* CdRuPSb in R3m: PBE ΔHf 0.08 eV per atom